Computed values

compound	space group	method	remark	result
SrIn5Ga2	Immm	r2SCAN	metallic, and in good metals electrons carry most of the heat	B/G ratio 4.14; longitudinal wave speed cL 2.96 km s⁻¹; transverse sound velocity 1.26 km s⁻¹; average sound velocity 1.43 km s⁻¹; θD 143 K; minimum lattice thermal conductivity 0.35 W/m·K
BaMo6S8	R-3	r2SCAN	-	magnetic moment per atom 0.1 Bohr magnetons per atom
MgFeRh2C	P4/mmm	r2SCAN	-	avg. Bader vol. (Mg) 5.5 Å^3; avg. Bader vol. (Fe) 12.4 Å^3; avg. Bader vol. (Rh) 18.9 Å^3; avg. Bader vol. (C) 7.9 Å^3
La2PtZnIn	P2_1/m	r2SCAN	-	per-atom electron population of the occupied La(5d) states 2.2; centroid of the occupied La 5d PDOS (EF = 0) -2.21 eV; per-atom electron population of the occupied La(4f) states 0.2; centroid of the occupied La 4f PDOS (EF = 0) -1.85 eV; per-atom electron population of the occupied Pt(5d) states 8.9; centroid of the occupied Pt 5d PDOS (EF = 0) -3.45 eV
KTlCO3	C2/c	r2SCAN	-	me* (DOS) 1.6 m_0; effective density of states at the conduction band edge at 300 K 4.9e+19 per cm³; splitting between the lowest and second-lowest conduction bands 0.52 eV; hole effective mass 6.9 m_0; effective hole mass for density of states calculations 13 m_0; effective density of states for holes at T = 300 K 1.2e+21 per cm³
KLiFe2Cl8	C2/m	r²SCAN+U+rVV10	-	effective mass of electrons 35.00 m_0
InGa8Al2	C2/m	r2SCAN	-	volume-specific absorption cross-section σ_abs/V of a small sphere in H₂O (400–700 nm) 5.7 μm²/μm³; volume-specific absorption cross-section σ_abs/V of a small sphere in H₂O (700–1350 nm) 1.8 μm²/μm³
ScZr2P	Cmcm	r2SCAN	-	shear modulus μ 55.4 GPa; E 141 GPa; Poisson's ratio ν 0.27; density 5.30 g/cc; bulk modulus 101 GPa; universal elastic anisotropy index 0.47